Simulation summary

crystal  symmetry  theory  remark  bulk modulus [GPa]
HfSn₄Se₁₀  #164  SevenNet-0+D3(BJ) (machine-learned potential)  doubtful: it relaxed to a cell whose proportions differ from the given one's by over 8%  37